Calculated properties

| formula | space group | system | functional | remark | work function [eV] |
|---|---|---|---|---|---|
| tetragonal LaZnRhGe2 | #119 | (100) slab, 6.2 Å thin film | HSE06 | - | 3.75 |
| tetragonal Ti2Pt2In | #127 | (100) slab, 3.7 Å thin film | vdW-DF-C09 | doubtful | 4.11 |
| tetragonal Y5GaAl4 | #123 | (110) slab, 10.1 Å thin film | HSE06 | - | 3.31 |
| tetragonal Fe2Ni3Cu | #123 | (110) slab, 7.0 Å thin film | HSE06 | doubtful: the run may have ended in a false, metastable or unconverged electronic or spin state | 4.32 |
| K2RuCl4Br2 | I4/mmm | (101) surface, 11.4 Å film | vdW-DF-C09 | - | 5.48 |
| tetragonal MnPdP | #129 | (100) slab, 9.1 Å thin film | optB88-vdW | - | 4.43 |
| Zr5TiZn4 | P4/mmm | (110) surface, 4.6 Å film | PBEsol | - | 3.95 |
| monoclinic Fe2Pt2Pd5 | #12 | (010) slab, 3.8 Å thin film | PBEsol | - | 5.04 |
| monoclinic TiSnSe2Te2 | #10 | isolated sheet, N = 2 layers | r²SCAN+D3(BJ) | - | 5.47 |
| Hf3Te | I-4 | (110) surface, 7.9 Å film | r2SCAN | - | 3.83 |
| Fe7GaAl4 | P-3m1 | (10-10) surface, 3.5 Å film | mBEEF | - | 4.44 |
| monoclinic La2Rh2In3 | #12 | (100) slab, 4.7 Å thin film | r2SCAN | - | 2.60 |
| hexagonal Mg2FeGa3 | #194 | (10-10) slab, 9.0 Å thin film | HSE06 | doubtful | 3.84 |
| tetragonal CaCuSn | #129 | (100) slab, 6.7 Å thin film | r²SCAN+D3(BJ)-ATM | - | 3.60 |
| monoclinic Ni7Al3 | #12 | (010) slab, 7.3 Å thin film | r2SCAN | - | 4.70 |
| BaAg2GaSn | P4/nmm | (100) surface, 11.8 Å film | PBEsol | - | 3.60 |